DFT results

## tetragonal Al1 Co3 (space group P4/mmm, No. 123)
HSE06 results
theoretical band-gap energy: 0.00 eV

## orthorhombic C2 Cr3 (space group Cmcm, No. 63), -1.2% strain applied along the [010] axis
HSE12 results
average DOS within approximately ±0.2 eV of the Fermi level: 0.342 states/eV per atom
E(ε) − E(0): 1.849 meV atom⁻¹
σ (uniaxial, tension positive): -5.857 GPa

## triclinic As1 Ge1 P1 Pb1 Sn1 (space group P1, No. 1)
PET-MAD-S 1.6 (machine-learned potential) results
bulk modulus: 45 GPa

## Ca4CuO5 (space group I4/m)
BEEF-vdW results
net magnetization: 0.10 μ_B/atom